DFT results

At the r2SCAN level, a Zn atom (bonded to 4 O; 3.03 Å from the defect) at an O vacancy holding two H (charge +2; as one H on metal and a hydroxyl; the missing O was bonded to 3 In and 1 Zn; nearest metals In at 2.0 Å, In at 2.3 Å, In at 2.4 Å, Zn at 2.4 Å and Zn at 3.0 Å) in amorphous form of InGaZnO4 (remark: not checked against measurements; a learned potential made the glass; without the cell's charged background, about 0.2 eV higher per unit of positive charge; with the core hole its sign may differ) shows an initial-state contribution to the Zn 1s binding energy shift from the average over Zn atoms in the defect-free film of 0.28 eV and an initial-state contribution to the Zn 1s binding energy shift, referenced to the same atom with no defect present of 0.12 eV.